{"compound": "parallel bilayer of BN with its upper layer shifted 5/12 of the cell's long diagonal from Ab Ab stacking", "system": "at +1% biaxial strain, sites lettered from the bottom, anions in capitals, Ab Bc is at 1/3", "method": "r²SCAN+rVV10", "remark": "not checked against measurements", "energy relative to Ab Bc stacking [meV per unit cell]": 2.60, "perpendicular distance between facing atomic planes of neighbouring layers [angstrom]": 3.316, "dipole potential step (upper vacuum relative to lower vacuum) [mV]": 82.7}